Calculated properties

RPBE//rev-vdW-DF2 gives the dissociation of adsorbed HCOOH into adsorbed HCOO and H on F-precovered Mo(321) (10.8 F atoms per nm²) (1.11 nm² cell) (remark: the reactant is unbound in this method, so this means little) an activation barrier from the adsorbed reactant of 0.88 eV.
r2SCAN+rVV10//rev-vdW-DF2 predicts that the reaction CH3OH* → CH3* + OH* on Ir(111) precovered with 1.9 (MeCp) per nm² (1.61 nm² cell) (remark: the same calculation in rev-vdW-DF2 missed its lab check on clean surfaces' barriers) has an activation barrier from the adsorbed reactant of 1.95 eV, a reverse activation barrier from the separately adsorbed products of 2.38 eV and an energy of the transition state relative to the gas-phase reactant of 1.34 eV.
RPBE//rev-vdW-DF2 gives the reaction Rh(cyclo[CH2CHCHCHCHCH])* → Rh* + cyclo[CH2CHCHCHCHCH]* on Rh(100) (remark: a bond is so stretched that an adsorbate may be little more than its pieces) an activation barrier from the adsorbed reactant of 0.24 eV.
rev-vdW-DF2 predicts that the reaction (CH3)3CNH2* → CH3C(CH2)(CH3)NH2* + H* on Ru(0001) precovered with 1.9 (MeCp) per nm² (1.59 nm² cell) (remark: this method missed its lab check on clean surfaces' barriers) has an activation barrier from the adsorbed reactant of 0.72 eV.